## V4CrFe3 (C2)
GGA-PBEsol results
remark: doubtful: the cell and its end members may not have kept one structure
mixing enthalpy with respect to Imma VCr and Imma VFe: -9.089 meV atom⁻¹

## FeCrV2 (C2)
DFT-LDA results
remark: doubtful: it includes the strain energy of another functional's geometry
mixing enthalpy with respect to Imma VCr and Imma VFe: -71.20 meV atom⁻¹